When the (101̄) facet of PbGe₇O₁₆ (P2) is calculated with DFT-r2SCAN, the surface energy is 0.78 J/m^2.
We ran DFT-r2SCAN on Ca47Sc2Al17 (P1) and found that its calculated energy band gap is 0.00 eV.
We ran DFT-r2SCAN on the Sc-Ag-Hg compound ScAg₃Hg₂ (C2/m) and found that its cell volume per atom is 19.4 Å3/atom.
We ran DFT-r2SCAN on MnAl₃₁O₄₇F (P1) and found that its E_form is -3.17 eV atom⁻¹.
When SnGe2Si (Pna21) is calculated with DFT-r2SCAN, the mass per unit volume is 4.92 g/cm3, the energy relative to the most stable decomposition products is 41 meV per atom and the cohesive energy Ec is 3.88 eV atom⁻¹.
When Cu₂MgSiTe₄ (I4̄2m) (carriers: holes) is calculated with DFT-HSE06, the mh* in the lightest direction (HSE06) is 0.41 mₑ, the mh* in the heaviest direction (HSE06) is 0.47 mₑ, the assured DOS mass md* for holes from HSE06 is 0.59 mₑ, the valence-band Nv*K* at the HSE06 level is 1.5, the assured hole complexity factor calculated with the HSE06 hybrid functional is 1.5 and the HSE06 minimum direct VB1–VB2 splitting near the VBM is 0.02 eV.
We ran DFT-r2SCAN on ordered Sc₂In₀.₅Ga₀.₅ (P6̄m2) and found that its mass per unit volume is 4.64 g/cm3, its energy relative to the most stable decomposition products is 22 meV per atom, its cohesive energy Ec is 4.05 eV atom⁻¹ and its density of states at the Fermi energy is 0.79 per eV per atom.
When In₇HfGe₇BO₂₈ (P1) (spin-unpolarized) is calculated with DFT-r2SCAN, the E_form is -1.97 eV atom⁻¹.
We ran r2SCAN+U on Na2MoO4 (Fd-3m) and found that its magnetic moment is 0.00 μ_B/atom.
When scandium niobium fluoride (Sc₂Nb₂F₁₃) (P1̄) is calculated with DFT-HSE06, the calculated energy band gap is 0.66 eV.
We ran HSE06+D3 on Zn9O8(OH)F (Pm) and found that its E_form is -1.57 eV atom⁻¹.
When La₁₆Au₂₄Al₇At (Cm) is calculated with DFT-r2SCAN, the mass per unit volume is 10.38 g/cm3, the energy relative to the most stable decomposition products is 29 meV per atom and the density of states at the Fermi energy is 0.59 per eV per atom.
When CuAlSiTe4 (I-4) is calculated with r2SCAN+rVV10, the cell volume per atom is 29.1 Å3/atom.
We ran r2SCAN+rVV10 on CsTa8Si2Te8 (P4/m) and found that its magnetic moment is 0.00 μ_B/atom.
We ran DFT-r2SCAN on the (311) facet of B₈SbAs₇ (F4̄3m) (remark: may be polar) and found that its surface energy is 1.45 J/m^2.
When beta-InGaO₃ is calculated with DFT-HSE06 (remark: or more), the HSE06 minimum direct CB1–CB2 splitting near the CBM is 3 eV.
We ran r2SCAN+rVV10 on LiIn₂GaSb₂Te₂ (P4̄m2) and found that its magnetic moment is 0.00 μ_B/atom.
When Li3Cu(C6H4O3N)4·4H2O (P1) is calculated with DFT-r2SCAN, the ε∞ (r2SCAN) is 2.88.
We ran DFT-HSE06 on ThTeS (Pnma) (carriers: electrons) and found that its minimum eigenvalue of the electron effective mass tensor at the HSE06 level is 0.56 mₑ, its HSE06 electron effective mass along the heaviest direction is 0.71 mₑ, its assured m*_DOS,e (HSE06) is 0.74 mₑ, its electron complexity factor (HSE06) is 1.3, its assured electron Fermi-surface complexity factor Nv*K* at the HSE06 level is 1.3 and its HSE06 minimum direct CB1–CB2 splitting near the CBM is 0.76 eV.
When the Sr-Pd compound Sr₈Pd (Fm3̄m) is calculated with r2SCAN+rVV10, the magnetic moment is 0.12 μ_B/atom.
We ran DFT-r2SCAN on the (21̄1̄2) facet of SrVTeO₆ (P312) and found that its surface energy is 0.72 J/m^2.
We ran r2SCAN+rVV10 on ordered Ba₀.₇₅Sr₀.₂₅O₂ (R3̄) and found that its mass per unit volume is 4.89 g/cm3, its energy relative to the most stable decomposition products is 176 meV per atom and its cohesive energy Ec is 4.61 eV atom⁻¹.
When La₃O₄(NO₃) (P1̄) is calculated with DFT-r2SCAN, the mass per unit volume is 4.95 g/cm3, the energy relative to the most stable decomposition products is 8 meV per atom and the cohesive energy Ec is 5.98 eV atom⁻¹.
When Li7V8B18F2 (P-3m1) is calculated with DFT-r2SCAN, the mass per unit volume is 3.48 g/cm3, the energy relative to the most stable decomposition products is 22 meV per atom, the cohesive energy Ec is 5.53 eV atom⁻¹ and the density of states at the Fermi energy is 0.33 per eV per atom.